Relaxed structures from a DFT study of the aqueous cleavage of the Si-N bond of Si(NH2)(OH)2-NHSiH3 (a cluster model of silicon nitride) by H2PO4⁻; 3 further explicit waters

They can include metastable forms and fragments. Learned potentials proposed many of the starting structures.

The reactants' complex (16 H, 2 N, 9 O, 1 P and 2 Si atoms, charge -1, singlet), relaxed in B3LYP-D4 in a continuum of water:
30
pbc="F F F"
N 1.116 -1.174 0.471
Si 1.369 0.64 0.515
O -0.126 1.227 0.684
O 2.159 0.985 -0.853
N 2.314 1.066 1.855
Si 1.799 1.438 3.475
O -0.62 -1.578 -1.611
P -2.015 -1.063 -1.26
O -2.656 -0.215 -2.343
O -2.887 -2.44 -1.117
O -2.053 -0.383 0.119
O -1.255 1.825 -3.361
O -1.094 -1.697 2.296
O 0.924 0.149 -3.014
H 0.576 -1.504 1.295
H 1.992 -1.707 0.426
H -0.924 0.643 0.441
H 1.734 0.704 -1.725
H 3.321 1.122 1.692
H 1.452 2.872 3.651
H 2.906 1.107 4.403
H 0.599 0.629 3.801
H -1.822 1.087 -2.997
H 0.52 -1.438 -0.366
H -3.818 -2.273 -0.9
H 0.257 0.837 -3.248
H -1.028 -1.022 2.988
H -1.544 -1.24 1.537
H -1.559 1.954 -4.271
H 0.366 -0.552 -2.582

The products' complex (16 H, 2 N, 9 O, 1 P and 2 Si atoms, charge -1, singlet), relaxed in B3LYP-D4 in a continuum of water:
30
pbc="F F F"
N 2.732 0.04 -0.776
Si 1.373 0.326 0.238
O 0.967 1.905 0.139
O 1.623 -0.06 1.795
N -0.696 -0.584 3.115
Si -1.855 0.695 2.858
O -0.221 -1.398 -2.678
P -1.002 -0.867 -1.388
O -1.661 0.454 -1.679
O -1.873 -1.986 -0.902
O 0.157 -0.649 -0.305
O -1.453 -3.07 1.547
O 1.608 0.415 -3.38
O -0.038 2.445 -2.336
H 3.088 -0.916 -0.812
H 3.522 0.678 -0.666
H 1.106 1.244 -3.236
H 0.791 -0.242 2.343
H -1.579 -2.68 0.644
H -3.169 0.465 3.518
H -1.282 1.954 3.394
H -2.074 0.816 1.4
H 2.119 0.309 -2.536
H 0.654 2.241 -0.738
H -0.947 -1.478 2.665
H -0.64 -3.592 1.477
H 0.447 -0.737 -3.037
H -0.465 -0.772 4.093
H -0.758 1.774 -2.169
H -0.475 3.272 -2.587

An intermediate (16 H, 2 N, 9 O, 1 P and 2 Si atoms, charge -1, singlet), relaxed in B3LYP-D4 in a continuum of water:
30
pbc="F F F"
N -2.107 -0.629 -2.213
Si -0.461 -0.352 -1.107
O -1.146 -1.477 -0.058
O 0.372 -0.951 -2.419
N -0.862 1.327 -0.973
Si 0.025 2.528 -0.105
O 0.98 -0.079 -0.105
P 1.825 -0.913 0.928
O 3.213 -1.144 0.383
O 1.031 -2.137 1.334
O 2.001 0.057 2.192
O -0.242 0.365 3.596
O -2.401 -0.094 1.976
O 3.145 -1.061 -2.298
H -2.179 -1.608 -2.503
H -2.115 -0.068 -3.069
H 1.155 0.175 2.718
H 1.355 -0.96 -2.346
H -1.679 1.681 -1.466
H 1.417 2.731 -0.585
H -0.701 3.811 -0.325
H 0.078 2.306 1.36
H -2.969 -0.412 -1.703
H -0.459 -1.859 0.551
H -1.032 0.2 3.02
H -0.295 -0.307 4.293
H -2.692 0.751 1.601
H -2.024 -0.591 1.21
H 3.523 -0.215 -2.58
H 3.245 -1.072 -1.307

An intermediate (16 H, 2 N, 9 O, 1 P and 2 Si atoms, charge -1, singlet), relaxed in B3LYP-D4 in a continuum of water:
30
pbc="F F F"
N 2.661 0.935 -0.393
Si 1.266 0.046 0.641
O 0.352 1.417 0.623
O 2.301 -0.211 1.914
N -0.082 -0.931 1.712
Si -1.016 0.006 2.92
O 0.561 -2.816 -2.273
P -0.063 -1.659 -1.531
O -0.477 -0.488 -2.434
O -1.193 -2.061 -0.575
O 1.129 -1.067 -0.578
O 1.355 1.384 -2.958
O -3.417 -0.693 -0.069
O -1.77 1.372 -0.986
H 3.48 0.345 -0.573
H 3.003 1.799 0.041
H -2.614 -1.241 -0.306
H 3.207 0.119 1.848
H 0.663 0.681 -2.8
H -1.664 -0.96 3.838
H -0.085 0.866 3.677
H -2.039 0.795 2.212
H 2.271 1.193 -1.321
H -0.489 1.432 0.081
H -0.708 -1.386 1.007
H 0.863 2.218 -2.965
H -4.089 -0.93 -0.724
H 0.401 -1.715 2.166
H -1.329 0.732 -1.611
H -2.475 0.816 -0.585

An intermediate (16 H, 2 N, 9 O, 1 P and 2 Si atoms, charge -1, singlet), relaxed in B3LYP-D4 in a continuum of water:
30
pbc="F F F"
N -2.365 0.976 -1.104
Si -0.438 0.642 -0.625
O -0.864 -0.192 0.695
O -0.351 2.321 -0.494
N -0.212 -0.142 -2.159
Si 1.257 -0.795 -2.783
O 1.397 0.501 -0.399
P 2.555 0.481 0.611
O 3.858 0.938 0.062
O 2.686 -0.997 1.163
O 2.172 1.403 1.844
O -0.09 0.76 2.957
O -3.29 -0.952 1.378
O 0.476 -2.319 1.179
H -2.885 0.107 -1.254
H -2.486 1.55 -1.943
H 1.304 1.175 2.324
H 0.541 2.647 -0.312
H -1.026 -0.29 -2.752
H 1.871 -1.853 -1.939
H 0.899 -1.436 -4.081
H 2.308 0.212 -3.08
H -2.837 1.467 -0.341
H 1.828 -1.555 1.167
H -0.615 1.544 3.174
H -0.477 0.399 2.084
H -3.158 -1.517 2.153
H -2.365 -0.661 1.111
H -0.111 -1.508 0.952
H 0.419 -2.907 0.412
